DFT results

Crystal	System	Functional	Remark	Result
amorphous ternary oxide containing gallium and zinc in a mole ratio of 2 to 1	Ga atom (bonded to 4 O at 1.80 to 1.99 Å), pristine, quenched model 4	LAK on r²SCAN geometries	such values missed their lab check; a learned potential made the glass	gallium-71 quadrupolar coupling C_Q 28.0 MHz
amorphous indium gallium zinc oxide with an atomic ratio of In:Ga:Zn = 1:4:1	Ga atom (bonded to 5 O at 1.91 to 2.02 Å), pristine, quenched model 5	r²SCAN with semicore states	such values missed their lab check; a learned potential made the glass	gallium-71 quadrupolar coupling C_Q 17.4 MHz
amorphous In-Ga-Zn oxide (In:Ga:Zn = 3:2:1)	Ga atom (bonded to 4 O at 1.82 to 1.85 Å), defect-free, quenched sample 6	LAK on r²SCAN geometries	such values missed their lab check; a learned potential made the glass	gallium-71 quadrupolar coupling C_Q 15.8 MHz
amorphous indium gallium zinc oxide with an atomic ratio of In:Ga:Zn = 2:3:1	Ga atom (bonded to 5 O at 1.88 to 2.01 Å), pristine, quenched model 8	r²SCAN with semicore states	such values missed their lab check; a learned potential made the glass; the sign means little, as η is near 1	gallium-71 quadrupolar coupling C_Q 10.9 MHz
amorphous ternary oxide containing indium and gallium in a mole ratio of 1 to 5	Ga atom (bonded to 4 O; 3.02 Å from the defect) at an O vacancy holding one H (charge -1; as H on metal; the missing O was bonded to 3 Ga; nearest metals Ga at 1.7 Å, Ga at 1.8 Å, Ga at 2.2 Å, In at 3.2 Å and Ga at 3.4 Å)	LAK on r²SCAN geometries	such values missed their lab check; a learned potential made the glass; metals trap two of the electrons, and in HSE06 such forms are almost never as stable as charge +1	gallium-71 quadrupolar coupling C_Q 14.9 MHz
amorphous ternary oxide containing indium and gallium in a mole ratio of 3 to 1	Ga atom (bonded to 5 O; to 6 O without the defect; 2.16 Å from the defect) at an O vacancy holding two H (charge 0; as two H on metals; the missing O was bonded to 3 In and 1 Ga; nearest metals In at 2.1 Å, Ga at 2.2 Å, In at 2.3 Å, In at 2.4 Å and In at 3.3 Å)	LAK on r²SCAN geometries	such values missed their lab check; a learned potential made the glass	gallium-71 quadrupolar coupling C_Q -16.9 MHz
amorphous InGaZnO4 of low density (5.53 g/cm³)	Ga atom (bonded to 5 O; 2.42 Å from the defect) at two interstitial H from a split H2 (charge 0; as one H on metal and a hydroxyl; the metals nearest to either H are Zn at 1.6 Å, Ga at 2.4 Å, Zn at 2.5 Å, Ga at 2.6 Å and Zn at 2.7 Å)	LAK on r²SCAN geometries	such values missed their lab check; a learned potential made the glass	gallium-71 quadrupolar coupling C_Q 19.0 MHz
Ga2O3 in the amorphous phase	Ga atom (bonded to 4 O; 3.48 Å from the defect) at an O vacancy holding two H (charge +2; as one H on metal and a hydroxyl; the missing O was bonded to 3 Ga; nearest metals Ga at 1.8 Å, Ga at 1.9 Å, Ga at 2.3 Å, Ga at 3.0 Å and Ga at 3.7 Å)	HSE06 on r²SCAN geometries	such values missed their lab check; a learned potential made the glass	gallium-71 quadrupolar coupling C_Q -22.0 MHz
amorphous ternary oxide containing gallium and zinc in a mole ratio of 5 to 1	Ga atom (bonded to 4 O; 3.75 Å from the defect) at interstitial H (charge -1; as a hydroxyl; nearest metals Ga at 2.3 Å, Zn at 2.4 Å, Ga at 2.6 Å, Ga at 3.1 Å and Zn at 3.2 Å)	LAK on r²SCAN geometries	such values missed their lab check; a learned potential made the glass; metals trap two of the electrons	gallium-71 quadrupolar coupling C_Q -17.4 MHz
amorphous ternary oxide containing gallium and zinc in a mole ratio of 1 to 2	Ga atom (bonded to 4 O at 1.83 to 1.89 Å) (the lower in coupling of 2 such), pristine, quenched model 5	r²SCAN with semicore states	such values missed their lab check; a learned potential made the glass	gallium-71 quadrupolar coupling C_Q -8.1 MHz
amorphous In-Ga-Zn oxide (In:Ga:Zn = 5:1:3)	Ga atom (bonded to 4 O; to 5 O without the defect; 3.77 Å from the defect) at two interstitial H from a split H2 (charge 0; as one H on metal and a hydroxyl; the metals nearest to either H are Zn at 1.7 Å, Zn at 2.0 Å, In at 2.5 Å, In at 2.6 Å and In at 2.6 Å)	LAK on r²SCAN geometries	such values missed their lab check; a learned potential made the glass	gallium-71 quadrupolar coupling C_Q -22.4 MHz
amorphous ternary oxide containing gallium and zinc in a mole ratio of 1 to 1	Ga atom (with a share of the trapped electrons; neighbours O at 1.87, 1.93 and 1.98 Å; nearest metal Ga at 2.47 Å; 1.66 Å from the defect) at an O vacancy holding one H (charge -1; as H on metal; the missing O was bonded to 2 Ga and 2 Zn; nearest metals Ga at 1.1 Å, Ga at 1.7 Å, Zn at 2.3 Å, Zn at 2.4 Å and Zn at 3.5 Å)	DFT (r2SCAN)	such values missed their lab check; a learned potential made the glass; metals trap two of the electrons	gallium-71 quadrupolar coupling C_Q -21.4 MHz; asymmetry ηQ of the quadrupole coupling tensor 0.52